Simulation summary

We ran PBEsol on HSE06 geometries on a pair made of silicon-site boron and oxygen-site carbon (B_Si–C_O) in α-quartz silicon dioxide (spin-1 center in the -1 charge state, symmetry close to C1) (remark: such values missed their lab check; not corrected for spin contamination; values under 150 MHz may be the supercell's) and found that its spin-spin contribution to the zero-field splitting D is 20998 MHz and its absolute value of the rhombic ZFS parameter E (spin-spin part) is 121 MHz.

When a carbon self-interstitial (C_i) in 3C-carborundum (3C polytype, charge state 0, S = 1, approximately D2d symmetry) is calculated with PBEsol on HSE06 geometries (remark: such values missed their lab check; not a gapped ground state in this method; not corrected for spin contamination), the spin-spin contribution to the zero-field splitting D is 1797 MHz and the absolute value of the rhombic ZFS parameter E (spin-spin part) is 0.00 MHz.

When silicon-site yttrium (Y_Si) in beta-trisilicon tetranitride (q = +1, S = 1, approx. Cs point group) is calculated with DD-PBE0 on HSE06 geometries (remark: such values missed their lab check; not corrected for spin contamination), the spin-spin contribution to the zero-field splitting D is 37783 MHz and the absolute value of the rhombic ZFS parameter E (spin-spin part) is 256 MHz.